compound  space group  functional  result
K2MgSbI  P63/mmc  optB86b-vdW  crystallographic density Dx 3.11 g/cc; signed distance to the hull of all other phases (positive above) 79 meV per atom
TiIrZnAl  F-43m  r²SCANh  ΔHf -0.81 eV atom⁻¹
cubic TiPtSi  F-43m, cubic  DFT-HSE06  theoretical electronic band gap 1.68 eV
tetragonal Mn2TlAsTe  P4/mmm, tetragonal  r²SCAN+rVV10  crystallographic density Dx 6.77 g/cc; cohesive energy (E_coh) 3.37 eV atom⁻¹